| compound | symmetry | case | observed | method | remark | result |
|---|---|---|---|---|---|---|
| Sr2FeRuO6 | Fm-3m | - | - | PBEsol+SOC | - | density of states within about 0.4 eV of the Fermi level 0.640 states/eV per atom; largest spin moment on one atom 3.665 μB; largest orbital moment on one atom, in size 0.078 μB |
| ordered Cs0.5Rb0.5MgSb | No. 99 | - | - | HSE | - | bulk modulus 19 GPa |
| Ni4CuAu | No. 164 | (1,1) superlattice | - | GGA-PBEsol | - | density 11.48 g/cm³; mean distance to the nearest neighbour 2.455 Å; lattice constant a 2.598 Å; lattice constant c 12.25 Å; mean distance from Cu to its 12 nearest neighbours 2.541 Å; mean distance from Au to its 12 nearest neighbours 2.654 Å |
| Zr2Co | No. 139 | - | - | revTPSS | - | density of states within about 0.4 eV of the Fermi level 0.979 states/eV per atom; spin polarisation near the Fermi level -8.65 %; largest spin moment on one atom 1.260 μB |
| CaIrPtSiGe | No. 25 | (1,1) superlattice | - | r²SCAN | - | density of states within about 0.4 eV of the Fermi level 0.340 states/eV per atom |
| LiBaCaCuO4 | Pmm2 | 2 + 2 superlattice | - | r²SCAN | - | hole mass (harmonic mean over directions) 1.133 m_e |
| AuO | No. 12 | - | - | TASK | - | median energy of the optical transitions 2.405 eV |
| Cs2BiSbTe4 | No. 6 | (2,2) superlattice | - | r²SCAN | - | formation energy -0.67 eV per atom |
| AgAuIn4 | No. 125 | (1,1) superlattice | - | vdW-DF-cx | doubtful | density of states within about 0.4 eV of the Fermi level 0.351 states/eV per atom |
| Co8FeAg | P2/c | 2 + 2 superlattice | - | r²SCAN | - | formation energy 0.12 eV per atom |
| ZrVTe4 | P-3m1 | 2 + 2 superlattice | - | r2SCAN+rVV10 | - | net magnetic moment 0.22 μB per atom |
| TiGeO4 | No. 113 | (2,2) superlattice | - | HSE | - | volume 9.8 Å³ per atom |
| Cr3Mo3Si2 | No. 155 | (1,1) superlattice | - | DFT-LDA | - | calculated band gap 0.00 eV |
| fluorite-type SnO2 | - | - | SnO2 (rutile, P42/mnm): density = 6.85 g/cm³ | HSE | - | density 7.784 g/cm³; mean distance to the nearest neighbour 2.186 Å; lattice constant a 5.048 Å; mean distance from Sn to its 8 nearest neighbours 2.186 Å |
| SnSe2 | No. 122 | - | SnSe2 (CdI2 type (C6), P-3m1): band gap = 1.0 eV (indirect) | GW (G0W0@r2SCAN) | - | calculated band gap 2.47 eV |
| PdPtNi6 | No. 187 | (1,1) superlattice | - | GGA-PBEsol | - | formation energy 0.00 eV per atom |